crystal  system  theory  remark  result
an isolated pair of neutral Kr and Rb atoms  lowest electronic state found, spin-unrestricted  scalar-relativistic LDA  unlike r2SCAN's  net number of unpaired spins (1.3 Å apart) 1
single gas-phase pair of neutral Cr and Ba atoms  lowest electronic state found, unrestricted calculation  scalar-relativistic r2SCAN  spin-contaminated, so the true ground state's may differ  net number of unpaired spins (2 Å apart) 4; net number of unpaired spins (2.2 Å apart) 4; net number of unpaired spins (2.4 Å apart) 4; net number of unpaired spins (2.6 Å apart) 4
single gas-phase pair of neutral P and Ru atoms  lowest electronic state found, unrestricted calculation  scalar-relativistic r2SCAN  -  net number of unpaired spins (1.8 Å apart) 1; net number of unpaired spins (2 Å apart) 3
an isolated pair of neutral Co and Hg atoms  lowest electronic state found, spin-unrestricted  scalar-relativistic r2SCAN  -  net number of unpaired spins (2 Å apart) 3; net number of unpaired spins (2.2 Å apart) 3; net number of unpaired spins (2.4 Å apart) 3
Sn–Sn pair (neutral atoms, isolated)  lowest electronic state found, unrestricted calculation  scalar-relativistic r2SCAN  -  net number of unpaired spins (0.8 Å apart) 2; net number of unpaired spins (1 Å apart) 0.00; net number of unpaired spins (1.1 Å apart) 0.00; net number of unpaired spins (1.2 Å apart) 0.00; net number of unpaired spins (1.3 Å apart) 0.00; net number of unpaired spins (1.4 Å apart) 0.00
single gas-phase pair of neutral K and La atoms  lowest electronic state found, unrestricted calculation  scalar-relativistic CCSD(T)  less sure, as one determinant describes the pair poorly; unlike r2SCAN's  net number of unpaired spins (0.4 Å apart) 2
single gas-phase pair of neutral C and Al atoms  lowest electronic state found, unrestricted calculation  scalar-relativistic ωB97M-V  unlike r2SCAN's  net number of unpaired spins (1.5 Å apart) 3
single gas-phase pair of neutral Ti and Cr atoms  lowest electronic state found, unrestricted calculation  scalar-relativistic CCSD(T)  unlike r2SCAN's  net number of unpaired spins (1.3 Å apart) 0.00
single gas-phase pair of neutral I and Os atoms  lowest electronic state found, unrestricted calculation  scalar-relativistic ωB97M-V  unlike r2SCAN's  net number of unpaired spins (1.2 Å apart) 1
single gas-phase pair of neutral N and Ta atoms  lowest electronic state found, unrestricted calculation  scalar-relativistic MP2  unlike r2SCAN's  net number of unpaired spins (0.5 Å apart) 0.00; net number of unpaired spins (1.2 Å apart) 0.00
an isolated pair of neutral Fe and Au atoms  lowest electronic state found, spin-unrestricted  scalar-relativistic r2SCAN  -  net number of unpaired spins (1.4 Å apart) 3; net number of unpaired spins (1.5 Å apart) 5; net number of unpaired spins (1.6 Å apart) 5; net number of unpaired spins (1.8 Å apart) 5; net number of unpaired spins (2 Å apart) 5; net number of unpaired spins (2.2 Å apart) 5
an isolated pair of neutral O and Sr atoms  lowest electronic state found, spin-unrestricted  scalar-relativistic ωB97M-V  unlike r2SCAN's  net number of unpaired spins (0.35 Å apart) 0.00; net number of unpaired spins (0.5 Å apart) 0.00
single gas-phase pair of neutral Sc and Kr atoms  lowest electronic state found, unrestricted calculation  scalar-relativistic r2SCAN  -  net number of unpaired spins (1.2 Å apart) 3; net number of unpaired spins (1.3 Å apart) 1; net number of unpaired spins (1.4 Å apart) 1; net number of unpaired spins (1.5 Å apart) 1; net number of unpaired spins (1.6 Å apart) 1; net number of unpaired spins (1.8 Å apart) 1
single gas-phase pair of neutral Ba and Pb atoms  lowest electronic state found, unrestricted calculation  scalar-relativistic CCSD(T)  less sure, as one determinant describes the pair poorly; unlike r2SCAN's  net number of unpaired spins (0.7 Å apart) 4
single gas-phase pair of neutral Mg and Ru atoms  lowest electronic state found, unrestricted calculation  scalar-relativistic MP2  unlike r2SCAN's  net number of unpaired spins (0.25 Å apart) 0.00; net number of unpaired spins (0.3 Å apart) 0.00; net number of unpaired spins (0.7 Å apart) 4
single gas-phase pair of neutral Ti and Ir atoms  lowest electronic state found, unrestricted calculation  scalar-relativistic r2SCAN  -  net number of unpaired spins (0.7 Å apart) 1; net number of unpaired spins (0.8 Å apart) 1; net number of unpaired spins (0.9 Å apart) 1; net number of unpaired spins (1 Å apart) 1; net number of unpaired spins (1.1 Å apart) 1; net number of unpaired spins (1.2 Å apart) 1